First-principles data

Task: estimate the r2SCAN+rVV10 result for the band of the bend of SiH bonded to three Si (10 modes per cell) at the reacting site before the step Si-H* + MoOCl4 → Si-MoOCl3* + HCl on 2×1-reconstructed (100) face of silicon with one hydrogen atom chemisorbed on every dimer atom (1.2 nm² supercell).
Answer: harmonic vibrational frequency of the band's lowest mode 599 1/cm and harmonic frequency ω of the band's highest-frequency mode 634 1/cm

Q: What does r2SCAN+rVV10 give for the band of the scissor of CH2 bonded to C and N (mixed with the antisymmetric deformation of CH3 bonded to C; 2 modes per cell) at the reacting site after the step O-SiMe3* + SiH2(NEt2)2 → O-SiH2(NEt2)* + SiMe3(NEt2) (earlier: SiMe3(NMe2) binds at O-H and loses NMe2 as HNMe2) on (101)-oriented alpha-cristobalite SiO2 with 4.9 Q3 Si-OH surface sites per nm² (1.6 nm² supercell) (remark: such values missed their lab check in r2SCAN+rVV10; the product may have lower forms)?
A: The harmonic vibrational frequency of the band's lowest mode is 1469 1/cm and the harmonic frequency ω of the band's highest-frequency mode is 1499 1/cm.